1. amorphous InGaZnO4, Ga atom (bonded to 5 O; 3.74 Å from the defect) at interstitial H (charge -1; as a hydroxyl; nearest metals Zn at 2.4 Å, Ga at 2.5 Å, Ga at 2.5 Å, In at 2.7 Å and Zn at 3.2 Å): r²SCAN (remark: such values missed their lab check; a learned potential made the glass; metals trap two of the electrons, and in HSE06 such forms are almost never as stable as charge +1; includes a lasting rearrangement of the glass; the sign means little, as η is near 1) gallium-71 quadrupolar coupling C_Q -12.2 MHz, asymmetry parameter of the nuclear quadrupole interaction 0.90